Computed values

Task: estimate the MACE-MPA-0 (machine-learned potential) result for As1 Ni1 Pd1 (space group P-62m, no. 189).
Answer: average volume per atom 14.3 A^3/atom